Calculated properties

## orthorhombic K2AuBr2Cl2 in Cmmm, (001)-plane biaxial strain: -0.5%
GGA-PBEsol results
remark: without LO-TO splitting
highest optical phonon frequency at Γ: 268 cm^-1

## rhombohedral CoNiGe4 in R-3m
HSE results
remark: without LO-TO splitting
highest optical phonon frequency at Γ: 255 cm^-1

## rhombohedral CsTl2InCl6 in R3
HSE results
remark: without LO-TO splitting
highest optical phonon frequency at Γ: 263 cm^-1

## YSc2In3Te6 in C2/m
GGA-PBEsol results
remark: without LO-TO splitting
highest optical phonon frequency at Γ: 225 cm^-1

## Ca6SnS8 in Fm-3m
PET-OMat-S (machine-learned potential) results
remark: without LO-TO splitting
highest optical phonon frequency at Γ: 274 cm^-1

## trigonal In3GaSb2As6 in P3m1, same cell size and shape as In3GaAl2As6
GGA-PBEsol results
remark: without LO-TO splitting
highest optical phonon frequency at Γ: 275 cm^-1

## InGaAl2Sb4 in P-4m2
r²SCAN results
remark: without LO-TO splitting
highest optical phonon frequency at Γ: 329 cm^-1

## tetragonal Sc3CoIn2 in P4/mmm, (110)-plane biaxial strain: +1.2%
PET-OMat-S (machine-learned potential) results
remark: without LO-TO splitting
highest optical phonon frequency at Γ: 264 cm^-1

## CdSiPBi in I212121, +1.2% uniaxial strain along [010]
r²SCAN results
remark: without LO-TO splitting
highest optical phonon frequency at Γ: 414 cm^-1

## rhombohedral BaRh2Sn in R-3m
HSE results
remark: without LO-TO splitting
highest optical phonon frequency at Γ: 209 cm^-1

## rhombohedral CdZnIn4O8 in R3m, (0001)-plane biaxial strain: +1.6%
MACE-MPA-0 (machine-learned potential) results
remark: without LO-TO splitting
highest optical phonon frequency at Γ: 575 cm^-1

## orthorhombic Cs2La2ZnCdSe6 in Amm2
GGA-PBEsol results
remark: without LO-TO splitting
highest optical phonon frequency at Γ: 225 cm^-1

## CoIrGe2 in Pmn21, -1% uniaxial strain along [010]
HSE results
remark: doubtful: it relaxed to a cell whose proportions differ from the given one's by over 8%; without LO-TO splitting
highest optical phonon frequency at Γ: 312 cm^-1

## rhombohedral V2IrC in R3m, uniaxial ε_[11-20] = +1%, ε_⊥ = 0
GGA-PBEsol results
remark: without LO-TO splitting
highest optical phonon frequency at Γ: 752 cm^-1

## hexagonal CsKPdGe2 in P-6m2, +2% biaxial (10-10) strain at constant perpendicular cell length
GGA-PBEsol results
remark: without LO-TO splitting
highest optical phonon frequency at Γ: 359 cm^-1

## tetragonal HfPt2In in P4/mmm
GGA-PBEsol results
remark: without LO-TO splitting
highest optical phonon frequency at Γ: 166 cm^-1